A (21-31)-oriented surface of NaSn₆Ge₂₄WTe₃₂ (space group R3m) was studied in r2SCAN+rVV10, where its surface energy γ equals 0.4 J/m^2.
The (111) surface of FeNiAl2 (space group Fm-3m) was studied in DFT (r2SCAN), where its surface energy γ equals 2.2 J/m^2.
The (001) surface of Al32AsP31 (space group Pm) was studied in DFT (r2SCAN), where its surface energy γ equals 0.3 J/m^2.
A (11-20)-oriented surface of YZrOs₄ (space group P6₃mc) was studied in DFT (r2SCAN), where its surface energy γ equals 2.5 J/m^2.
A (10-11)-oriented surface of hexagonal Laves phase HfAl₂ was studied in DFT (PBEsol), where its surface energy γ equals 1.9 J/m^2.
Within r2SCAN+rVV10, a (001)-oriented surface of KLiAgSbSe₄ (space group I-4) is found to have a surface energy γ of 0.3 J/m^2.
A (001)-oriented surface of Ta₂Sb₃S₄ (space group P2₁/m) was studied in r2SCAN+D4, where its surface energy γ equals 0.2 J/m^2.
A (10-10)-oriented surface of Ti₃Mo₂Tc₂ (space group R-3m) was studied in DFT (r2SCAN), where its surface energy γ equals 3.0 J/m^2.
Within DFT (r2SCAN), a (210)-oriented surface of spinel cadmium aluminum sulfide is found to have a surface energy γ of 0.7 J/m^2.
A (101)-oriented surface of Mo₅Ge₃ (space group I4/mcm) was studied in DFT (r2SCAN), where its surface energy γ equals 1.8 J/m^2.
Within DFT (r2SCAN), a (150)-oriented surface of Hf₁₂N₁₃ (space group I4/m) is found to have a surface energy γ of 1.7 J/m^2.
A (001)-oriented surface of Ti₂Co₂SnTe (space group I-42d) (spin-paired calculation) was studied in DFT (r2SCAN), where its surface energy γ equals 2.1 J/m^2.
A (111)-oriented surface of Nd₂NiSn (space group Cmcm) (spin-paired calculation) was studied in DFT (PBEsol), where its surface energy γ equals 0.9 J/m^2.
A (001)-oriented surface of Au₄Zn (space group C2/m) was studied in DFT (r2SCAN), where its surface energy γ equals 0.8 J/m^2.
A (001)-oriented surface of Ir₈As₈Te₃Se₅ (space group P1) was studied in r2SCAN+rVV10, where its surface energy γ equals 1.0 J/m^2.
A (10-11)-oriented surface of LuAgS₂ (space group P3m1) was studied in DFT (r2SCAN), where its surface energy γ equals 0.5 J/m^2.